Simulation summary

When K$_2$Zr$_2$O$_5$ in Pnna is calculated with r²SCAN, the VB1–VB2 splitting is 0.00 eV. We ran r²SCAN on Sr$_3$Ni$_4$Ge$_4$ in I$\bar{4}$3m and found that its stiffness coefficient c$_{11}$ is 155 GPa, its stiffness coefficient c$_{12}$ is 47.5 GPa and its stiffness coefficient c$_{44}$ is 47.7 GPa. When In3UCl7 in Cm is calculated with r²SCAN+U, the 3p-projected electron count per Cl site in the occupied bands is 5.3 and the occupied Cl 3p band centre relative to the VBM is -3.00 eV. We ran r²SCAN on Ba$_2$Ca$_3$InAl$_5$ in P$\bar{6}$m2 and found that its R(450 nm) is 50 %, its R(550 nm) is 53 %, its R(633 nm) is 50 % and its R(650 nm) is 49 %. We ran r²SCAN+rVV10 on BaScTe$_2$F in P4/mmm and found that its electron effective mass in the ab plane is 0.21 m_e and its electron mass parallel to the c-axis is 2.7 m_e. When beta-ZrNI is calculated with r²SCAN+rVV10, the electron effective mass in the ab plane is 0.56 m_e and the electron mass parallel to the c-axis is 28 m_e. We ran r²SCAN+rVV10 on AgCuCdGeSe$_4$ in I$\bar{4}$ and found that its stiffness coefficient c$_{16}$ is -0.9 GPa. We ran r²SCAN on Ti$_2$Ni$_3$Pt$_4$ in C2/m (remark: metallic, and in good metals electrons carry most of the heat) and found that its Pugh's ductility index (B/G) is 2.47, its speed of longitudinal sound waves is 4.99 km/s, its transverse speed of sound is 2.56 km/s, its average speed of sound is 2.87 km/s, its Debye temperature T$_D$ is 357 K and its theoretical minimum κ$_L$ is 0.98 W/mK. We ran r²SCAN+U on Li3Fe2O6 in C2/m and found that its d$_{NN}$(Fe–O) is 1.84 Å and its d$_{NN}$(Li–O) is 1.92 Å. We ran r²SCAN on NdCu2Ge2 in I4/mmm and found that its mean atomic volume is 17.4 A^3/atom. We ran r²SCAN on Fe$_3$Al in R$\bar{3}$m and found that its real part of the relative permittivity at 633 nm is -7.1 and its imaginary permittivity ε″ at 633 nm is 21. When SrLaAlS$_4$ in P2$_1$/m is calculated with r²SCAN, the E_above_hull is 28 meV/atom, the cohesive energy is 5.10 eV/atom and the density is 3.66 g/cm^3. We ran r²SCAN+rVV10 on C8H8Cl2N4Zn in Ccce and found that its Pugh's ductility index (B/G) is 1.96, its speed of longitudinal sound waves is 4.37 km/s, its transverse speed of sound is 2.41 km/s, its average speed of sound is 2.68 km/s, its Debye temperature T$_D$ is 353 K and its theoretical minimum κ$_L$ is 1.0 W/mK. When PtAsP in P2$_1$/c is calculated with r²SCAN, the stiffness coefficient c$_{11}$ is 324 GPa, the stiffness coefficient c$_{12}$ is 75.1 GPa, the stiffness coefficient c$_{13}$ is 71.0 GPa, the stiffness coefficient c$_{22}$ is 372 GPa, the stiffness coefficient c$_{23}$ is 71.3 GPa and the stiffness coefficient c$_{33}$ is 336 GPa. When Y$_3$Pt$_2$Zn in P4/mmm is calculated with r²SCAN, the d$_{NN}$(Y–Pt) is 3.00 Å and the d$_{NN}$(Y–Zn) is 3.08 Å. We ran r²SCAN on ScZr$_6$N$_8$ in Fm$\bar{3}$m and found that its bare conduction-electron plasma energy E$_p$ is 5.44 eV, its lowest plasmon energy is 1.77 eV, its width Δ(ħω) of the transparency band above the plasmon is 0.00 eV, its percentage of solar radiation absorbed by an opaque slab is 46 %, its light transmittance τ$_v$ of a 10 nm layer is 78 % and its average interband ε₂ between 800 and 2500 nm is 0.24. We ran r²SCAN on YNb$_2$Si$_2$ in I4/mmm and found that its formation energy per atom is -0.74 eV/atom. When ordered Sr$_{1.5}$Ca$_{1.5}$Pd$_2$ in Amm2 is calculated with r²SCAN, the mean atoms-in-molecules (AIM) basin volume for Sr is 25.5 Å3, the mean atoms-in-molecules (AIM) basin volume for Ca is 16.3 Å3 and the mean atoms-in-molecules (AIM) basin volume for Pd is 37.6 Å3. We ran r²SCAN on Hf2Ti4Sn3C3 in C2/c and found that its resistivity–mean free path product along the worst axis is 29.0 ×10⁻¹⁶ Ω m². We ran r²SCAN on Sc4Nb2Sn3N3 in C2/c and found that its Fermi-level DOS projected onto Sc 3d orbitals (per eV per Sc atom) is 0.42, its Fermi-level DOS projected onto Nb 4d orbitals (per eV per Nb atom) is 0.81, its Fermi-level DOS projected onto Sn 5s orbitals (per eV per Sn atom) is 0.023, its Fermi-level DOS projected onto Sn 5p orbitals (per eV per Sn atom) is 0.22 and its Fermi-level DOS projected onto N 2p orbitals (per eV per N atom) is 0.074. When Cs$_2$Li$_2$B$_2$P$_4$O$_{15}$ in P$\bar{1}$ is calculated with HSE06, the calculated min. direct gap is 7.41 eV and the calculated band gap including spin-orbit coupling is 7.35 eV. We ran r²SCAN on Pt2Cu in Cmcm and found that its average interband ε₂ between 800 and 2500 nm is 67. When Li$_3$GaAs$_2$ in Ibam is calculated with r²SCAN+SOC, the SOC-induced split-off energy of the valence band is 0.28 eV, the SOC-induced valence-band spin splitting is 0.00 meV, the VB spin-splitting coefficient α is 0.00 eV Å, the conduction-band spin splitting is 0.00 meV and the conduction-band spin-splitting coefficient α is 0.00 eV Å. We ran r²SCAN on B2 TiTc and found that its Fermi-level DOS projected onto Ti 3d orbitals (per eV per Ti atom) is 0.59 and its Fermi-level DOS projected onto Tc 4d orbitals (per eV per Tc atom) is 0.67.